Computed values

Cu3As0.375Sb0.625Se4 in I-42m, randomly substituted solid solution
functional: DFT (r2SCAN)
mean nearest-neighbour As–Se distance: 2.48 Å
mean nearest-neighbour Sb–Se distance: 2.60 Å

GdVxAl1−xO3 (x = 0.625) in Pnma, randomly substituted solid solution
functional: r²SCAN+U
mean nearest-neighbour V–O distance: 2.01 Å
mean nearest-neighbour Al–O distance: 1.93 Å